Simulation summary

Within r²SCAN + SOC, LaSc(BO3)2 (space group R-3) is found to have a valence-band spin splitting of 0.00 meV, a valence-band linear Rashba/Dresselhaus spin-splitting coefficient of 0.00 eV Å, a spin splitting of the conduction band of 0.00 meV and a spin-splitting parameter α of the conduction band of 0.00 eV Å.

Within r²SCAN + SOC, YBO3 (space group Cmcm) is found to have a valence-band spin splitting of 0.00 meV, a valence-band linear Rashba/Dresselhaus spin-splitting coefficient of 0.00 eV Å, a spin splitting of the conduction band of 0.00 meV and a spin-splitting parameter α of the conduction band of 0.00 eV Å.

CeRaN2 (space group P63/mmc) was studied in r²SCAN + SOC, where its valence-band spin splitting equals 0.00 meV, its valence-band linear Rashba/Dresselhaus spin-splitting coefficient equals 0.00 eV Å, its spin splitting of the conduction band equals 0.00 meV and its spin-splitting parameter α of the conduction band equals 0.00 eV Å.

Bi2ZrCs2 (space group Ibam) was studied in r²SCAN + SOC, where its valence-band spin splitting equals 0.00 meV, its valence-band linear Rashba/Dresselhaus spin-splitting coefficient equals 0.00 eV Å, its spin splitting of the conduction band equals 0.00 meV and its spin-splitting parameter α of the conduction band equals 0.00 eV Å.

Within r²SCAN + SOC, BiBaBSe4 (space group P21/m) is found to have a valence-band spin splitting of 0.00 meV, a valence-band linear Rashba/Dresselhaus spin-splitting coefficient of 0.00 eV Å, a spin splitting of the conduction band of 0.00 meV and a spin-splitting parameter α of the conduction band of 0.00 eV Å.

Bi3SbTe6 (space group P21/m) was studied in r²SCAN + SOC, where its valence-band spin splitting equals 0.00 meV, its valence-band linear Rashba/Dresselhaus spin-splitting coefficient equals 0.00 eV Å, its spin splitting of the conduction band equals 0.00 meV and its spin-splitting parameter α of the conduction band equals 0.00 eV Å.

fülöppite Pb3Sb8S15 was studied in r²SCAN + SOC, where its valence-band spin splitting equals 0.00 meV, its valence-band linear Rashba/Dresselhaus spin-splitting coefficient equals 0.00 eV Å, its spin splitting of the conduction band equals 0.00 meV and its spin-splitting parameter α of the conduction band equals 0.00 eV Å.

Within r²SCAN + SOC, RbAlSe2O7 (space group R-3m) is found to have a valence-band spin splitting of 0.00 meV, a valence-band linear Rashba/Dresselhaus spin-splitting coefficient of 0.00 eV Å, a spin splitting of the conduction band of 0.00 meV and a spin-splitting parameter α of the conduction band of 0.00 eV Å.

Within r²SCAN + SOC, MgBrCl (space group C2/m) is found to have a valence-band spin splitting of 0.00 meV, a valence-band linear Rashba/Dresselhaus spin-splitting coefficient of 0.00 eV Å, a spin splitting of the conduction band of 0.00 meV and a spin-splitting parameter α of the conduction band of 0.00 eV Å.

C12H13NO4S (space group P-1) was studied in r²SCAN + SOC, where its valence-band spin splitting equals 0.00 meV, its valence-band linear Rashba/Dresselhaus spin-splitting coefficient equals 0.00 eV Å, its spin splitting of the conduction band equals 0.00 meV and its spin-splitting parameter α of the conduction band equals 0.00 eV Å.

Pt(NH3)4Cl2 (space group I4/mmm) was studied in r²SCAN + SOC, where its valence-band spin splitting equals 0.00 meV, its valence-band linear Rashba/Dresselhaus spin-splitting coefficient equals 0.00 eV Å, its spin splitting of the conduction band equals 0.00 meV and its spin-splitting parameter α of the conduction band equals 0.00 eV Å.

Within r²SCAN + SOC, C2H7N4O5PZn (space group P21/c) is found to have a valence-band spin splitting of 0.00 meV, a valence-band linear Rashba/Dresselhaus spin-splitting coefficient of 0.00 eV Å, a spin splitting of the conduction band of 0.00 meV and a spin-splitting parameter α of the conduction band of 0.00 eV Å.

Within r²SCAN + SOC, CsReCl4 (space group Ama2) is found to have a valence-band spin splitting of 3 meV and a spin splitting of the conduction band of 0.00 meV.

Within r²SCAN + SOC, BaXe5F22As2 (space group Fmmm) is found to have a valence-band spin splitting of 0.00 meV, a valence-band linear Rashba/Dresselhaus spin-splitting coefficient of 0.00 eV Å, a spin splitting of the conduction band of 0.00 meV and a spin-splitting parameter α of the conduction band of 0.00 eV Å.

Within r²SCAN + SOC, C9H21O4P (space group P63) is found to have a valence-band spin splitting of 2 meV and a spin splitting of the conduction band of 0.00 meV.

Within r²SCAN + SOC, In2O3 (space group Pnma) is found to have a valence-band spin splitting of 0.00 meV, a valence-band linear Rashba/Dresselhaus spin-splitting coefficient of 0.00 eV Å, a spin splitting of the conduction band of 0.00 meV and a spin-splitting parameter α of the conduction band of 0.00 eV Å.

C7H9Cl2GaN (space group C2/m) was studied in r²SCAN + SOC, where its valence-band spin splitting equals 0.00 meV, its valence-band linear Rashba/Dresselhaus spin-splitting coefficient equals 0.00 eV Å, its spin splitting of the conduction band equals 0.00 meV and its spin-splitting parameter α of the conduction band equals 0.00 eV Å.

Within r²SCAN + SOC, Tl2TeS8 (space group P-1) is found to have a valence-band spin splitting of 0.00 meV, a valence-band linear Rashba/Dresselhaus spin-splitting coefficient of 0.00 eV Å, a spin splitting of the conduction band of 0.00 meV and a spin-splitting parameter α of the conduction band of 0.00 eV Å.

Within r²SCAN + SOC, SnZrKF7 (space group Pmna) is found to have a valence-band spin splitting of 0.00 meV, a valence-band linear Rashba/Dresselhaus spin-splitting coefficient of 0.00 eV Å, a spin splitting of the conduction band of 0.00 meV and a spin-splitting parameter α of the conduction band of 0.00 eV Å.

SrSiN2 (space group C2/c) was studied in r²SCAN + SOC, where its valence-band spin splitting equals 0.00 meV, its valence-band linear Rashba/Dresselhaus spin-splitting coefficient equals 0.00 eV Å, its spin splitting of the conduction band equals 0.00 meV and its spin-splitting parameter α of the conduction band equals 0.00 eV Å.

Within r²SCAN + SOC, AsS5Cl (space group P1) is found to have a valence-band spin splitting of 47 meV, a spin splitting of the conduction band of 13 meV and a spin-splitting parameter α of the conduction band of 0.10 eV Å.

CdPb2O2F2 (space group C2/m) was studied in r²SCAN + SOC, where its valence-band spin splitting equals 0.00 meV, its valence-band linear Rashba/Dresselhaus spin-splitting coefficient equals 0.00 eV Å, its spin splitting of the conduction band equals 0.00 meV and its spin-splitting parameter α of the conduction band equals 0.00 eV Å.

Within r²SCAN + SOC, K6HBr3Cl2 (space group C2/m) is found to have a valence-band spin splitting of 0.00 meV, a valence-band linear Rashba/Dresselhaus spin-splitting coefficient of 0.00 eV Å, a spin splitting of the conduction band of 0.00 meV and a spin-splitting parameter α of the conduction band of 0.00 eV Å.

Y2CN3I (space group Cmmm) was studied in r²SCAN + SOC, where its valence-band spin splitting equals 0.00 meV, its valence-band linear Rashba/Dresselhaus spin-splitting coefficient equals 0.00 eV Å, its spin splitting of the conduction band equals 0.00 meV and its spin-splitting parameter α of the conduction band equals 0.00 eV Å.

Within r²SCAN + SOC, ZnAgK2Cl5 (space group Cmc21) is found to have a valence-band spin splitting of 15 meV, a valence-band linear Rashba/Dresselhaus spin-splitting coefficient of 0.18 eV Å and a spin splitting of the conduction band of 0.00 meV.

C15H14O5 (space group P21) was studied in r²SCAN + SOC, where its valence-band spin splitting equals 0.00 meV and its spin splitting of the conduction band equals 0.00 meV.

Nb2Ba5O10 (space group Cmc21) was studied in r²SCAN + SOC, where its valence-band spin splitting equals 7 meV and its spin splitting of the conduction band equals 0.00 meV.

Within r²SCAN + SOC, ScBeKSe3 (space group Cmcm) is found to have a valence-band spin splitting of 0.00 meV, a valence-band linear Rashba/Dresselhaus spin-splitting coefficient of 0.00 eV Å, a spin splitting of the conduction band of 0.00 meV and a spin-splitting parameter α of the conduction band of 0.00 eV Å.

KFrH2 (space group R-3m) was studied in r²SCAN + SOC, where its valence-band spin splitting equals 0.00 meV, its valence-band linear Rashba/Dresselhaus spin-splitting coefficient equals 0.00 eV Å, its spin splitting of the conduction band equals 0.00 meV and its spin-splitting parameter α of the conduction band equals 0.00 eV Å.

TiLaKO4 (space group P4/nmm) was studied in r²SCAN + SOC, where its valence-band spin splitting equals 0.00 meV, its valence-band linear Rashba/Dresselhaus spin-splitting coefficient equals 0.00 eV Å, its spin splitting of the conduction band equals 0.00 meV and its spin-splitting parameter α of the conduction band equals 0.00 eV Å.

C24H14N2 (space group P21) was studied in r²SCAN + SOC, where its valence-band spin splitting equals 0.00 meV and its spin splitting of the conduction band equals 0.00 meV.

Within r²SCAN + SOC, YCaCsBr6 (space group P-31c) is found to have a valence-band spin splitting of 0.00 meV, a valence-band linear Rashba/Dresselhaus spin-splitting coefficient of 0.00 eV Å, a spin splitting of the conduction band of 0.00 meV and a spin-splitting parameter α of the conduction band of 0.00 eV Å.